According to LAK on r2SCAN geometries, an O atom (bonded to 4 In; 3.35 Å from the defect) at an O vacancy (charge 0; the missing O was bonded to 3 In; nearest metals In at 1.8 Å, In at 1.9 Å, In at 2.4 Å, Zn at 3.0 Å and In at 3.8 Å) in amorphous In-Zn oxide (In:Zn = 5:1) (remark: such values missed their lab check; a learned potential made the glass; the sign means little, as η is near 1) has a ¹⁷O C_Q of -2.54 MHz. At the rev-vdW-DF2 level, CH3OH* → CH3* + OH* on CH2CHCH2-precovered Rh(211) (2.8 CH2CHCH2/nm²) (supercell area of 1.07 nm²) (remark: this method missed its lab check on clean surfaces' barriers) shows an activation energy from the adsorbed reactant of 1.74 eV, an Ea,rev (from separately adsorbed products) of 2.09 eV, an apparent activation barrier, referenced to the gas-phase reactant of 1.12 eV and a transition-state destabilization relative to the clean surface, both energies referenced to the gas (positive = less stable) of 0.57 eV. According to transition-state theory with Eckart tunneling on PBE0-D3(BJ)//ωB97X-D3(BJ), the gas-phase ligand exchange BBr3 + SiH(CH3)3 → BHBr2 + SiBr(CH3)3 (remark: not checked against measurements) has a log₁₀ of the rate coefficient in cm³ molecule⁻¹ s⁻¹ at 100 °C in the high-pressure limit of -19.2, a log₁₀ of the rate coefficient in cm³ molecule⁻¹ s⁻¹ at 200 °C in the high-pressure limit of -18.3, a log₁₀ of the rate coefficient in cm³ molecule⁻¹ s⁻¹ at 300 °C in the high-pressure limit of -17.6 and a log₁₀ of the rate coefficient in cm³ molecule⁻¹ s⁻¹ at 400 °C in the high-pressure limit of -17.2. At the r2SCAN on r2SCAN+rVV10 geometries level, a surface Zr atom (bonded to 6 O, and to S of the adsorbate; 1.1 Å below the adsorbate-free surface's top heavy atom) beside intact adsorbed MeSH on clean (-111) face of ZrO2 in the monoclinic phase (θ = 0.75 nm⁻²) (remark: at best metastable, as a reacted form is lower) shows a ground-state partial charge on Zr from Bader analysis of 2.62 e and a Bader charge of Zr with the core hole (hole charge included) of 2.63 e. At the PBEsol on r2SCAN geometries level, cadmium impurity atoms dissolved in copper (Cu) (#225) (remark: the same calculation in r2SCAN missed its lab check on differences between solutes) shows an activation energy for vacancy-mediated diffusion at equilibrium, referenced to the most stable site of 1.82 eV. At the B3LYP-D4/C-PCM with no outer waters level, the monocation [VO(NO3)(H2O)4]⁺ in water solution (distorted octahedral, doublet, ligand bound by 1 O; ligand, in any protonation state: nitrate) shows a highest harmonic frequency of 3834 1/cm. At the harmonic transition-state theory on rev-vdW-DF2 level, the surface reaction Mo((CH3)3CN)2Cl2(a) → Mo(CH3C(CH2)(CH3)N)((CH3)3CN)Cl2(a) + H(a) on Mo(110) with a preadsorbed O density of 11.4 nm⁻² (supercell area of 1.75 nm²) (remark: this method missed its lab check on clean surfaces' barriers; the layer has a lower arrangement that the search missed; the barrier may be too high, as the path starts above the reactants' lowest state; the layer rearranges into a higher form than its reference, and a lower one may exist; may be too fast, as any rise to the separated fragments isn't counted) shows a log10 of the unblocked reaction probability per gas-surface encounter at 300 °C (no blocking by the layer) of -5.3. At the r2SCAN on r2SCAN+rVV10 geometries level, intact adsorbed TiCl4 on bare monoclinic HfO2(001) (coverage 0.95 per nm²) (remark: the surface is metastable, as it has a lower form; at best metastable, as a reacted form is lower) shows a ΔE_vac (adsorbate-covered minus adsorbate-free surface) of 0.22 eV. According to HSE06 ΔSCF on r2SCAN geometries, non-crystalline Ga-Zn oxide of metal composition Ga:Zn = 5:1 (defect-free quenched configuration #7) (remark: such values missed their lab check; a learned potential made the glass) has a shift in the mean binding-energy separation (O 1s minus Ga 2p) with respect to crystalline β-Ga2O3 of -0.01 eV and a change in mean BE(O 1s) − mean BE(Zn 2p) vs. crystalline ZnO of 0.01 eV. According to RPBE//r2SCAN+rVV10, the reaction O-H* + O-AlEt2* → (O)2AlEt* + C2H6 (later ligand exchange; following O-H* + AlEt3 → O-AlEt2* + C2H6; the grafted Al is bonded to one O and one OH of the surface) on amorphous Ta2O5 surface bearing 4.7 OH groups per nm² (1.27 nm² supercell) (remark: r2SCAN+rVV10 missed its lab check on barriers; one patch of a glass that a learned potential made) has an Ea of 1.00 eV and a reverse barrier from the adsorbed products of 1.73 eV. According to r2SCAN-D4//ωB97X-D3(BJ), the gas-phase conversion of Rh(CH2CHCH2)3 to Rh(CH2CHCH2)2Br via protonolysis by HBr with release of CH3CHCH2 (remark: the same calculation in ωB97M-V missed its lab check on activation energies) has a H(TS) − H(separated reactants) at 298 K on the singlet (S = 0) surface of 3.1 kJ/mol. At the r2SCAN+rVV10 level, layered hexagonal phase of Zn0.67Mg0.33O with zirconium on 4.17% of the cation sites and a compensating cation-vacancy concentration of 4.17% of those sites, constrained to stay flat (fully relaxed Zn28Mg16Zr2O48 supercell, one special quasi-random structure) shows an average effective coordination number of Zn of 4.5, an average first-shell bond length of Zn of 2.030 Å, an average effective coordination number of Mg of 4.6, an average first-shell bond length of Mg of 2.022 Å, an average effective coordination number of Zr of 4.7 and an average first-shell bond length of Zr of 2.026 Å. According to DFT-r2SCAN, an H atom (of a hydroxyl; nearest O at 0.989 and 1.64 Å; its O has Zn at 2.04 Å (which has 5 O), Zn at 2.08 Å (4 O), In at 2.26 Å (5 O)) at interstitial H (charge -1; as a hydroxyl; nearest metals Zn at 2.4 Å, Zn at 2.5 Å, In at 2.7 Å, In at 2.9 Å and In at 3.0 Å) in amorphous In-Ga-Zn-O (In:Ga:Zn = 2:1:2) (remark: such values missed their lab check, which had only other elements; a learned potential made the glass; it may ionize in a larger cell; metals trap two of the electrons, and in HSE06 such forms are almost never as stable as charge +1; includes a lasting rearrangement of the glass) has a ²H C_Q of 0.218 MHz and an electric-field-gradient (EFG) asymmetry η of 0.04. At the LAK on r2SCAN geometries level, Sb-site-doped InSb (F-43m) with 2.3×10²⁰ Bi atoms per cm³ (1.56% of that sublattice) (ordered neutral dopants, r2SCAN+rVV10 lattice parameters of the pristine host, spin-orbit coupling neglected) (remark: not checked against measurements) shows a doped-to-undoped conduction band velocity ratio at the filling level for one electron per dopant, corrected for supercell band folding of 1, a Bloch spectral weight of the unfolded CB where EF would lie if each dopant donated one electron of 100 %, a Bi-projected weight of the conduction band at the EF expected for one electron per dopant of 0.9 % and a projected weight of the undoped conduction band on the atom to be replaced, at the level one electron per dopant would reach of 0.8 %. At the HSE06 ΔSCF on r2SCAN+rVV10 geometries level, a surface N atom (bonded to 3 Ga, and to C of the adsorbate; level with the adsorbate-free surface's top heavy atom) beside intact adsorbed acetylacetone (enol) on bare GaN(10-10) (coverage 1.01 per nm²) (remark: its lab check passed, but had no case like this; at best metastable, as a reacted form is lower) shows a N 1s binding energy (referenced to the vacuum level of the adsorbate-free surface, calibrated to one measured line) of 402.24 eV and a XPS chemical shift of N 1s from the substrate component of 0.45 eV. At the rev-vdW-DF2 level, the band of the skeletal bend at C bonded to three Ir and O (mixed with the antisymmetric Ir-C stretch of C bonded to three Ir and O; skeletal bend at Ir bonded to C and 9 Ir; one mode per cell) at the reacting site after the step CoCp(CO)2 → Co(C5H5)(CO)* + CO* on bare Ir(111) (1.0 nm² cell) (remark: not checked against measurements; the product may have lower forms) shows a surface-normal component of the infrared intensity per cell of 0.1 km/mol. According to DD-RSH-CAM, Ir on Al's site in Ga7AlAs8 (F-43m) (an ordered alloy) (remark: a lower state may be missing) has a ZPL for capture of a valence-band hole (initial charge state -1) of 1.00 eV. According to DFT-HSE06, the Y_Zr-C_O complex in ordered Hf0.5Zr0.5O2 (#7) (polar orthorhombic phase, Hf and Zr in alternate (001) planes, charge +2, spin 1/2, on the O site with 2 Hf and 2 Zr at a mean 2.19 Å, about C1 symmetry, nucleus: Zr with 6 O at 2.06 to 2.19 Å and 1 C at 2.34 Å, 2.34 Å from the atom with the most spin) has a ⁹¹Zr nuclear quadrupole coupling constant (NQCC) of 26.9 MHz, an EFG asymmetry (Vxx − Vyy)/Vzz of 0.05, a site spin magnetisation (Voronoi-cell integration) of 0.069 electrons, an integrated s spin density inside the atomic PAW sphere of 0.006 electrons, a p-orbital spin population in the atom's PAW sphere of 0.002 electrons and a d-projected spin magnetization within the atom's PAW sphere of 0.048 electrons. At the PBEsol on rescaled r2SCAN geometries level, the point defect P_i in tantalum (Ta) (#229) (p(PH3) = p(H2) = 1 bar, assuming no compound formation) (remark: not checked against measurements) shows a log10 of the phosphorus solubility (atoms per host atom) at 100 °C of -4.3 and a log10 of the phosphorus solubility (atoms per host atom) at 400 °C of -2.0. According to DFT-r2SCAN, the Zn_Ga-N_O complex in β-gallium oxide (charge 0, O position with CN 3 and d(O–Ga) = 1.84–1.94 Å, plus Ga position with CN 4 and d(Ga–O) = 1.84–1.87 Å) (remark: such values missed their lab check) has an initial-state O 1s core-level shift ΔEB with respect to the perfect crystal for the atom at 2.1 Å from the defect centre of 2.63 eV, an initial-state O 1s core-level shift ΔEB with respect to the perfect crystal for the atom at 2.3 Å from the defect centre of -0.46 eV, an initial-state O 1s core-level shift ΔEB with respect to the perfect crystal for the atom at 2.4 Å from the defect centre of -0.78 eV, an initial-state O 1s core-level shift ΔEB with respect to the perfect crystal for the atom at 2.6 Å from the defect centre of -0.55 eV, an initial-state O 1s core-level shift ΔEB with respect to the perfect crystal for the atom at 2.9 Å from the defect centre of -0.07 eV and an initial-state O 1s core-level shift ΔEB with respect to the perfect crystal for the atom at 3.1 Å from the defect centre of -0.02 eV. At the DFT-r2SCAN level, the point defect P_Si in sinoite (disilicon dinitride oxide) (charge -1, C1 symmetry, local vibrational mode: the only one, mostly of atoms other than the defect's P, in a phonon gap) (remark: its lab check passed, but had no case like this) shows a ν_harm of 824 1/cm. According to HSE06+D3(BJ)//r2SCAN+rVV10, a supported Mn_4 cluster on bare MgO(100) (unreacted with the surface) (remark: the same calculation in r2SCAN+rVV10 missed its lab check) has an energy of the heaped or upright form relative to the flat-lying form of 0.20 eV. According to PBEsol on r2SCAN+rVV10 geometries, an unsupported (0001) film of hexagonal (P-3m1) La2O3, 6 cation layers thick (indexed on a 3.9 × 3.9 × 6.1 Å cell, 2×2 cell, bare, doped with 1 Si for La and 1 N for O per 53 Å² cell, dopants in the outermost cation layer) (remark: the same calculation in r2SCAN+rVV10 missed its lab check; includes a lasting rearrangement of the host) has an E_seg (vs. middle of the slab, negative = favorable) of -1.735 eV per Si. At the r2SCAN ΔSCF on r2SCAN+rVV10 geometries level, a C atom (bonded to 3 H and C; one of 2 alike) of intact adsorbed acetylacetone (enol) on adsorbate-free hexagonal La2O3(0001) (θ = 0.83 nm⁻²) (remark: not checked against measurements; at best metastable, as a reacted form is lower; a little less sure, as it converged slowly) shows a core-level C 1s binding-energy shift relative to C bonded to 3 H and C in gaseous Hacac, a mean over 2 such atoms of -1.59 eV and a final-state (screening) part of the C 1s shift (relative to C bonded to 3 H and C in gaseous Hacac, a mean over 2 such atoms) of -1.17 eV.